DFT results

With vdW-DF3-opt2, we obtain for the (100) surface of Hg5S2Se2Te (I-4m2) (8.7 Å film) an ionisation energy of 5.3 eV.